Simulation summary

When the point defect In$_{Sr}$ in Cu$_3$O$_5$Sr$_2$ (Cmmm, #65) (site fraction 1/8) is calculated with PBEsol, the DOS within ~0.4 eV of E$_F$ is 0.262 states/eV per atom.
When a neutral P vacancy (next to 3 Cu) in Sr2CoCuP2 (P-6m2) (24-atom cell) is calculated with r2SCAN, the DOS within ~0.4 eV of E$_F$ is 0.477 states/eV per atom, the spin polarisation near the Fermi level is -51.39 % and the highest spin magnetic moment among all atomic sites is 1.373 Bohr magnetons.
When Co$_5$FeZr$_6$ (Cmmm, #65) is calculated with BEEF-vdW, the DOS within ~0.4 eV of E$_F$ is 0.833 states/eV per atom, the spin polarisation near the Fermi level is 24.33 % and the highest spin magnetic moment among all atomic sites is 1.102 Bohr magnetons.
We ran r2SCAN on the point defect B$_{i}$[0] in Ba$_2$MoO$_6$Ti (I4/mmm, #139) (30-site supercell) and found that its DOS within ~0.4 eV of E$_F$ is 0.413 states/eV per atom.
When RhTa$_3$Zr$_5$ (Imm2, #44) is calculated with HSE06, the DOS within ~0.4 eV of E$_F$ is 1.027 states/eV per atom and the mixing enthalpy with respect to I4/mmm Zr$_8$Rh and I4/mmm Ta$_8$Rh is 114.0 meV/atom.
We ran r2SCAN on the point defect Ge$_{Pd}$[0] in Ca$_3$Ga$_3$Ge$_2$Pd (P31m, #157) (54-site supercell) and found that its DOS within ~0.4 eV of E$_F$ is 0.240 states/eV per atom.
We ran r2SCAN on the point defect Re$_{Mn}$ in CoFeMn$_2$ (I4/mmm, #139) (site fraction 1/16) (remark: doubtful) and found that its DOS within ~0.4 eV of E$_F$ is 0.962 states/eV per atom, its spin polarisation near the Fermi level is -11.76 %, its net μ$_{spin}$ per cell is 48.16 Bohr magnetons and its highest spin magnetic moment among all atomic sites is 3.098 Bohr magnetons.
We ran optPBE-vdW on the point defect Mo$_{Ti}$ in B2 RuTi (site fraction 1/16) and found that its DOS within ~0.4 eV of E$_F$ is 0.453 states/eV per atom.
We ran LDA on AlCuS$_4$Ti (Imma, #74) and found that its DOS within ~0.4 eV of E$_F$ is 0.234 states/eV per atom.
When the point defect Sn$_{Ga}$ (next to 1 Ga and 3 Ir) in Ga$_3$IrSc$_3$ (C2/m, #12) (site fraction 1/18) is calculated with r2SCAN, the DOS within ~0.4 eV of E$_F$ is 0.599 states/eV per atom.
When the point defect K$_{Ba}$ in Ba$_3$Nb$_4$O$_{12}$ (Im$\bar{3}$m, #229) (site fraction 1/6) is calculated with PBEsol, the DOS within ~0.4 eV of E$_F$ is 0.155 states/eV per atom.
We ran r2SCAN on a neutral Mg vacancy in MgMnPd6 (I4mm) (32-atom cell) and found that its DOS within ~0.4 eV of E$_F$ is 0.762 states/eV per atom, its spin polarisation near the Fermi level is -12.24 % and its highest spin magnetic moment among all atomic sites is 4.307 Bohr magnetons.